| crystal | case | functional | remark | core-level Ru 3d5/2 binding energy (from the Fermi level, calibrated to one measured line) [eV] | core-level Ru 3d5/2 binding-energy shift (relative to the substrate's own line) [eV] | initial-state part of the Ru 3d5/2 shift (relative to the substrate's own line) [eV] | final-state (screening) part of the Ru 3d5/2 shift (relative to the substrate's own line) [eV] |
|---|---|---|---|---|---|---|---|
| clean Ru(0001) surface | surface Ru atom (bonded to 9 Ru, and to O and C of the adsorbate; level with the adsorbate-free surface's top heavy atom; one of 2 alike) beside intact adsorbed RuCpEt(CO)2, at a coverage of 0.99/nm² | r2SCAN ΔSCF on r2SCAN+rVV10 geometries | its lab check passed, but had no case like this; at best metastable, as a reacted form is lower | 279.88 | -0.11 | -0.08 | -0.03 |